Simulation summary

Within DFT-r2SCAN, rhombohedral Sr$_3$Pd$_7$In$_2$ in R$\bar{3}$m, rhombohedral is found to have an elastic stiffness C11 of 133 GPa, an elastic stiffness C12 of 59.6 GPa, an elastic stiffness C13 of 60.0 GPa, an elastic stiffness C33 of 163 GPa, an elastic stiffness C44 of 30.2 GPa and an elastic stiffness C14 of 7.5 GPa. orthorhombic Sc$_2$Pt$_4$Al$_3$ in Cmce, orthorhombic was studied in DFT-r2SCAN (remark: elastically unstable), where its elastic stiffness C11 equals 287 GPa, its elastic stiffness C12 equals 82.6 GPa, its elastic stiffness C13 equals 129 GPa, its elastic stiffness C22 equals 224 GPa, its elastic stiffness C23 equals 150 GPa and its elastic stiffness C33 equals 221 GPa.